DFT results

Task: estimate the r²SCAN+rVV10 result for Ta0.54La0.3Nb0.16Ox glass (remark: a learned potential made the glass).
Answer: material density 6.821 g/cm³, Young's modulus E 81.4 GPa, average cation coordination number 6.27, mean bond length 2.169 Å and formation energy -3.25 eV/atom

Task: estimate the r²SCAN+rVV10 result for amorphous Ta62Ti38 oxide (remark: a learned potential made the glass).
Answer: material density 6.415 g/cm³, Young's modulus E 93.4 GPa, average cation coordination number 5.52, mean bond length 1.935 Å and formation energy -3.11 eV/atom

Task: estimate the r²SCAN+rVV10 result for As–Se glass (41 at.% As and 59 at.% Se) (remark: a learned potential made the glass).
Answer: material density 4.465 g/cm³, Young's modulus E 15.4 GPa, mean coordination 2.42, mean bond length 2.428 Å and formation energy -0.0386 eV/atom

Q: What does r²SCAN+rVV10 give for Ge–P–Te–Se glass (10 at.% Ge, 15 at.% P, 40 at.% Te and 35 at.% Se) (remark: a learned potential made the glass)?
A: The material density is 4.740 g/cm³, the Young's modulus E is 17.3 GPa, the mean coordination is 2.43, the mean bond length is 2.509 Å and the formation energy is 0.0209 eV/atom.

Q: What does r²SCAN+rVV10 give for Al-Si-O-N glass (cation ratio Al:Si = 50:50, N/(N+O) = 0.35) (remark: a learned potential made the glass)?
A: The material density is 2.913 g/cm³, the Young's modulus E is 159 GPa, the average cation coordination number is 4.17, the mean bond length is 1.761 Å and the formation energy is -2.35 eV/atom.

Q: What does r²SCAN+rVV10 give for amorphous Si61Y39 oxynitride with 30% N (remark: a learned potential made the glass)?
A: The material density is 3.823 g/cm³, the Young's modulus E is 115 GPa, the average cation coordination number is 4.97, the mean bond length is 2.019 Å and the formation energy is -2.73 eV/atom.

Q: What does r²SCAN+rVV10 give for Si0.5Al0.39Y0.11Ox glass (remark: a learned potential made the glass)?
A: The material density is 2.924 g/cm³, the Young's modulus E is 90.0 GPa, the average cation coordination number is 4.40, the mean bond length is 1.793 Å and the formation energy is -3.13 eV/atom.

Task: estimate the r²SCAN+rVV10 result for Si-Al-O-N glass (cation ratio Si:Al = 70:30, N/(N+O) = 0.3) (remark: a learned potential made the glass).
Answer: material density 2.748 g/cm³, Young's modulus E 136 GPa, average cation coordination number 4.08, mean bond length 1.713 Å and formation energy -2.37 eV/atom